First-principles data

With LDA, we obtain for hexagonal In3V2NiSe6 in No. 189 (remark: doubtful) a formation energy of -0.4 eV atom⁻¹.

With AM05, we obtain for orthorhombic CrRu5 in No. 65 (remark: doubtful: it includes the strain energy of another functional's geometry) a formation energy of 0.1 eV atom⁻¹.

Calculations on cubic Cs2ZnGeCl6 in No. 225 with PBEsol yield a formation energy of -1.5 eV atom⁻¹.

With PBEsol, we obtain for ZrSc7Sn4 in I-42m a formation energy of -0.6 eV atom⁻¹.

With PET-MAD-S 1.6 (machine-learned potential), we obtain for monoclinic Na2ThBr2I4 in No. 12 a formation energy of -1.7 eV atom⁻¹.

Calculations on tetragonal Al2NP in No. 115 with PBEsol yield a formation energy of -0.7 eV atom⁻¹.

Calculations on monoclinic MgTlI3 in No. 11 with rVV10 yield a formation energy of -1.2 eV atom⁻¹.

With PBEsol, we obtain for hexagonal ScGaAl in No. 187 a formation energy of -0.6 eV atom⁻¹.

Calculations on Rh3Sn in Pm-3m with WC yield a formation energy of -0.2 eV atom⁻¹.

With PBEsol, we obtain for Ti3Rh in Cmcm a formation energy of -0.5 eV atom⁻¹.

With WC, we obtain for LiLa2O3H in Immm a formation energy of -2.7 eV atom⁻¹.

With r2SCAN, we obtain for tetragonal LaCu2HgSi in No. 107 a formation energy of -0.4 eV atom⁻¹.

With r2SCAN+D3(BJ), we obtain for trigonal rubidium monosilicide in No. 156 a formation energy of 0.1 eV atom⁻¹.

With PET-OMat-S (machine-learned potential), we obtain for CoAuIn in Imma a formation energy of 0.0 eV atom⁻¹.

Calculations on tetragonal Mg3ZrPd4 in No. 123 with r2SCAN yield a formation energy of -0.7 eV atom⁻¹.

Calculations on rhombohedral In4GaP3As2 in No. 160 with PET-MAD-S 1.6 (machine-learned potential) yield a formation energy of -0.4 eV atom⁻¹.

With r2SCAN+D3(BJ), we obtain for hexagonal NaBrF2 in No. 194 a formation energy of -1.9 eV atom⁻¹.

With WC, we obtain for rhombohedral RbKBaSrI6 in No. 146 (remark: doubtful: it includes the strain energy of another functional's geometry) a formation energy of -1.8 eV atom⁻¹.

Calculations on rhombohedral SnCd3SSe3 in No. 160 with HSE06 (remark: doubtful: it includes the strain energy of another functional's geometry) yield a formation energy of -0.6 eV atom⁻¹.

Calculations on HfZrSe2Te2 in P3m1 with LDA yield a formation energy of -1.1 eV atom⁻¹.

Calculations on Re4S4Te3Se in R3m with vdW-DF3-opt1 yield a formation energy of -0.5 eV atom⁻¹.

With MACE-MPA-0 (machine-learned potential), we obtain for monoclinic CoNiAl5 in No. 8 a formation energy of -0.2 eV atom⁻¹.

With r2SCAN, we obtain for monoclinic InAlBAs3 in No. 8 a formation energy of -0.2 eV atom⁻¹.

With MS2, we obtain for rhombohedral K3SbTe3 in No. 160 a formation energy of -0.8 eV atom⁻¹.